Compound, Case, Method, Remark, "Ru 3d5/2 core-level binding energy (CLBE, Fermi-level reference, aligned to one measured peak) [eV]", Ru 3d5/2 BE shift from the substrate signal [eV]
clean Ru(0001), "surface Ru atom (bonded to 9 Ru, and to O of the adsorbate; 0.1 Å above the adsorbate-free surface's top heavy atom; one of 2 alike) beside intact adsorbed 2,2,6,6-tetramethyl-3,5-heptanedione (enol), adsorption density 0.63 nm⁻²", RPBE ΔSCF on r2SCAN+rVV10 geometries, "its lab check passed, but had no case like this", 279.72, -0.28